r²SCAN run on EuBeSi2N4 (space group P-62c) finished: G-modulus = 109 GPa, Young's modulus (Y) = 273 GPa
GGA-PBE run on La1 Rh2 Sn1 (space group No. 63) finished: G-modulus = 24.7 GPa, Young's modulus (Y) = 69 GPa
r²SCAN run on Fe1 H1 Mn3 O8 (space group No. 6) finished: G-modulus = 128 GPa, Young's modulus (Y) = 318 GPa
r²SCAN+rVV10 run on defect chalcopyrite HgIn2Te4 (space group No. 82) finished: G-modulus = 15 GPa, Young's modulus (Y) = 38 GPa
r²SCAN+rVV10 run on O4 Sc1 Tl5 (space group No. 15) finished: G-modulus = 12 GPa, Young's modulus (Y) = 31 GPa
r²SCAN+rVV10 run on chalcopyrite LiInTe2 (space group I-42d) finished: G-modulus = 12 GPa, Young's modulus (Y) = 30 GPa
r²SCAN+rVV10 run on RbTaBr6 (space group R-3) finished: G-modulus = 8 GPa, Young's modulus (Y) = 21 GPa
r²SCAN+rVV10 run on Ge1 O2 (space group No. 164) finished: G-modulus = 51 GPa, Young's modulus (Y) = 126 GPa [lab value: Ge1 O2 (amorphous): Young's modulus = 43 GPa; Ge1 O2 (amorphous, vitreous): shear modulus = 18.1 GPa (298 K)]